First-principles data

With LAK on r²SCAN geometries, we obtain for a Ga atom (neighbours O at 1.83, 1.83, 1.85 and 1.90 Å; nearest metal Ga at 2.98 Å; 3.55 Å from the defect) at interstitial H (charge 0; as H on metal; nearest metals Zn at 1.7 Å, Zn at 1.9 Å, Zn at 2.7 Å, In at 2.8 Å and Zn at 2.8 Å) in amorphous In-Ga-Zn oxide (In:Ga:Zn = 1:3:2) (remark: a learned potential made the glass; this form is never the stable one in HSE06) a l = 0 component of the spin population in the atom's PAW augmentation sphere of -0.001 electrons, a p-electron spin moment of the atom within its PAW sphere of -0.001 electrons and a d-orbital spin population in the atom's PAW sphere of 0.002 electrons.
With r²SCAN with semicore states, we obtain for an O atom (bonded to 2 In, 1 Ga and 1 Zn at 1.92 to 2.27 Å) in low-density a-InGaZnO4 (ρ = 5.53 g/cm³) (defect-free, quenched sample 5) (remark: such values missed their lab check; a learned potential made the glass; the sign means little, as η is near 1) an electric quadrupole coupling constant C_Q of the O-17 nucleus of -1.80 MHz.
With PBEsol ΔSCF on r²SCAN+rVV10 geometries, we obtain for an O atom (bonded to 3 Ti of the surface) of reacted OH (split into O (on Ti) and H2O (with OH from the slab, with no bond to the surface)) on (111) face of TiN with a full O adlayer, one-third H-capped, occupying the positions of the missing next N layer (coverage 1.08 per nm²) (remark: its lab check passed, but had no case like this; an idealized termination; other products may be lower) an O 1s binding energy (referenced to the Fermi level, calibrated to one measured line) of 530.16 eV.
Calculations on Mo-doped polar orthorhombic (Pca2_1) Hf0.5Zr0.5O2 with Mo on 12.5% of the cation sites and compensating vacancies on 6.25% of the cation sites (stress-free, one quasi-random Zr14Hf12Mo4O64 cell, uniform polarization reversal through the tetragonal structure) with r²SCAN+rVV10 (remark: the tetragonal structure is distorted) yield a mean anion displacement relative to the cations of 0.399 Å and an effective charge of an anion over its travel of -1.90 e.
Calculations on gaseous MoCl5 with ωB97M-V//ωB97X-D3(BJ) yield a spin multiplicity M of the ground electronic state of 2.
Calculations on gaseous Ni(OMe)2⁺ (quartet, cation of: dimethoxonickel) with ωB97X-D3(BJ) (remark: a ground state's spin is unsure) yield a Hirshfeld charge on Ni of 0.66 e, a minimum q_Hirshfeld among the OMe ligands of 0.12 e, a maximum Hirshfeld charge among the OMe ligands of 0.22 e, a Ni Hirshfeld spin population of 1.61, a minimum Hirshfeld spin population on a single methoxide ligand of 0.62 and a highest Hirshfeld spin population among the individual methoxo ligands of 0.77.
With hybrid DFT (HSE06), we obtain for an O vacancy holding one H in amorphous In-Zn oxide (In:Zn = 2:1) (mean over 6 sites with 3 In + 1 Zn around the site) (remark: a learned potential made the glass; not checked against measurements; in r2SCAN it would probably ionise first at some sites) a lowest single-hop barrier from metal-bound H to hydroxyl, charge state +1 of 1.50 eV and a minimum single-hop migration barrier of H among metal sites, q = +1 of 1.30 eV.
Calculations on the reaction SiH4(g) + Cl* → H* + SiH3Cl(g) (exchange with a surface group; the two bonds swap partners) at a surface Si atom on Cl-terminated Si(001)-(2×1) under −1.5% in-plane strain (2.29 nm² cell) with transition-state theory on r²SCAN+rVV10 (remark: not checked against measurements) yield a common logarithm of the barrier-crossing frequency per free site, in s⁻¹, from the gas at 1 Torr and 400 °C of -8.8, a common logarithm of the barrier-crossing frequency per free site, in s⁻¹, from the gas at 1 Torr and 600 °C of -6.0, a common logarithm of the barrier-crossing frequency per free site, in s⁻¹, from the gas at 1 Torr and 800 °C of -4.3 and a common logarithm of the barrier-crossing frequency per free site, in s⁻¹, from the gas at 1 Torr and 1000 °C of -3.0.
Calculations on the etch reaction AlF3(s) + H2(g) → AlHF2(g) + HF(g) of bulk AlF3 (R-3c) with rev-vdW-DF2//r²SCAN+rVV10 (remark: only r2SCAN+rVV10 has a lab check's verdict) yield an overall reaction energy per removed atom of 4.35 eV.
With HSE06-D3(BJ)//r²SCAN+rVV10, we obtain for the reaction O-H* + SiH3(NiPr2) → O-SiH3* + HNiPr2 (first ligand exchange) on Ge(100)-(2×1) with one OH and one H per dimer, all OH on the same side of the dimer row (1.28 nm² cell) (remark: not checked against measurements; the by-product is still bonded) an energy change from separated reactants to products still adsorbed on the surface of -0.62 eV.
With scalar-relativistic r²SCAN, we obtain for a neutral Mg atom interacting with a neutral Fe atom in vacuum (lowest electronic state found, head-on collision, by centre-of-mass energy) (remark: not checked against measurements) a turning-point distance for a collision energy of 1 eV of 1.893 Å, a turning-point distance for a collision energy of 3 eV of 1.701 Å, a turning-point distance for a collision energy of 10 eV of 1.405 Å, a turning-point distance for a collision energy of 30 eV of 1.137 Å, a turning-point distance for a collision energy of 100 eV of 0.877 Å and a turning-point distance for a collision energy of 300 eV of 0.638 Å.
With DFT (r2SCAN), we obtain for an H atom (neighbours Ga at 1.57 Å (which has 3 O); nearest O at 2.74 and 2.78 Å) at interstitial H (charge -1; as H on metal; nearest metals Ga at 1.6 Å, Ga at 2.4 Å, Zn at 2.5 Å, Zn at 3.0 Å and In at 3.5 Å) in amorphous mixed oxide of indium, gallium and zinc in the atomic proportions 2:2:1 (remark: such values missed their lab check, which had only other elements; a learned potential made the glass; usually not the lowest form at this charge; includes a lasting rearrangement of the glass) a C_Q(²H) of 0.074 MHz and an EFG tensor asymmetry of 0.07.
Calculations on subsurface O interstitial at the Al-terminated Al3Ti(110) surface (the most weakly bound atom of an adsorbed layer of 5.7 O atoms/nm² (4 per cell), with the others left on the surface, most stable site up to 2.15 Å deep) with r²SCAN+rVV10 on rescaled rev-vdW-DF2 geometries (remark: the same calculation in rev-vdW-DF2 missed its lab check on pure metals; reference state: metastable, as a structure with another adatom moved lies lower) yield an E_rel with respect to O_ads of 0.39 eV.
Calculations on an O atom (bonded to 1 In and 2 Ga; 2.35 Å from the defect) at an O vacancy (charge +2; the missing O was bonded to 3 Ga; nearest metals Ga at 1.7 Å, Ga at 2.1 Å, Ga at 2.2 Å, Ga at 2.4 Å and Ga at 3.2 Å) in amorphous InGaO_x (In/Ga = 1/5) with LAK on r²SCAN geometries (remark: such values missed their lab check; a learned potential made the glass) yield an electric quadrupole coupling constant C_Q of the O-17 nucleus of 3.67 MHz.
With r²SCAN+rVV10, we obtain for the reaction Si-O + NH3 → Si-NH2 + H-O of one molecule with one Si-O bond in Si32P4O74 model of phosphosilicate glass with one phosphorus atom per eight silicon atoms (at one 1.6 Å bond picked as typical, with the attacked Si bonded to 4 O, and the leaving O to 2 Si at an angle of 161° to the bond) (remark: the glass is a bond-switching model; other bonds change too; the attacked bond doesn't fully break) a ZPE correction to the reaction energy (from the gas-phase molecule and pristine glass) of 0.14 eV.
Calculations on SiBr3* dissociation to SiBr2* and Br* on C54-phase TiSi2(131) with mixed Si/Ti termination (indexed with a < b < c) with harmonic transition-state theory on optB88-vdW//rev-vdW-DF2 (remark: the same calculation in rev-vdW-DF2 missed its lab check on barriers; a reactant or product has no intact minimum; further bonds break past the saddle) yield a base-10 logarithm of the forward reaction rate constant in s⁻¹ at 200 °C of 12.3, a base-10 logarithm of the forward reaction rate constant in s⁻¹ at 300 °C of 12.4 and a base-10 logarithm of the forward reaction rate constant in s⁻¹ at 400 °C of 12.4.